{"formula": "intermetallic Nb4Pt3Rh", "sg": "Pmmm, No. 47", "xc": "PET-OMat-S (machine-learned potential)", "lowest q = 0 optical phonon frequency ν_opt (minus sign if imaginary) [cm^-1]": 89.49}
{"formula": "Ca8BiPTe4Br2", "sg": "C222, No. 21", "xc": "PET-OMat-S (machine-learned potential)", "lowest q = 0 optical phonon frequency ν_opt (minus sign if imaginary) [cm^-1]": 50.26}